Computed values

r2SCAN shifted to the HSE06 gap run on rhombohedral Hf1 Li2 O6 Te1 (R3) finished: refractive index at long wavelengths = 1.90, electronic permittivity = 3.62, refractive index at 589 nm = 1.93, birefringence at long wavelengths = 0.009, birefringence at 589 nm = 0.011, Abbe number = 45
r2SCAN+U run on monoclinic Mn1 O5 S1 (C2/c) finished: distance to the next valence band of its spin = 0.00 eV
r2SCAN+U run on rhombohedral B4 Cr3 O12 Y1 (R32) finished: field gradient Vzz (Y) = -4.20 ×10²¹ V/m², field gradient's asymmetry (Y) = 0.00, field gradient Vzz (Cr) = -0.92 ×10²¹ V/m², field gradient's asymmetry (Cr) = 0.41, quadrupole coupling size (Cr) = 3.32 MHz, highest NQR line (Cr) = 1.71 MHz
DFT (r2SCAN) run on tetragonal F6 Na1 Pd1 Rb2 (I4/mmm) finished: mean electron effective mass = 3.10 electron masses
DFT (r2SCAN) run on monoclinic Ag1 Ba3 O9 Ta2 (C2/m) finished: field gradient Vzz (Ag) = 15.7 ×10²¹ V/m², field gradient's asymmetry (Ag) = 0.01, field gradient Vzz (Ta) = 6.32 ×10²¹ V/m², field gradient's asymmetry (Ta) = 0.61, quadrupole coupling size (Ta) = 485 MHz, highest NQR line (Ta) = 99.8 MHz
DFT (r2SCAN) run on tetragonal Ba1 Ga1 In2 Ru1 (P4/mmm) finished: unscreened plasma energy of free electrons = 2.83 eV, least unscreened plasma energy over polarisations = 2.62 eV, lowest plasmon = 11.58 eV, interband onset = 0.56 eV, sunlight absorbed by an opaque piece = 57 %, daylight through a 10 nm film = 25 %
r2SCAN+rVV10 run on monoclinic Cl8 K2 Np1 Sr1 (P2/m) finished: sizes of spin moments (with spin-orbit coupling, Np) = 2.77 μB, net spin moment (with spin-orbit coupling) = 2.87 μB per formula unit
DFT (r2SCAN) run on Zr2Rh2Ga (Immm) finished: volume = 17.7 Å³ per atom